Calculations on Al on Ge's site in Dy3CuGeSe7 in P63 (in the growth that favours it most) with r²SCAN with HSE06 band edges (remark: further charges may be stable) yield a formation energy with Fermi level in mid gap of 0.23 eV. Calculations on a random mixed crystal of In<sub>5.333</sub>Sc<sub>0.667</sub>WO<sub>12</sub> in R-3 with HSE06 yield a computed band gap of 3.93 eV.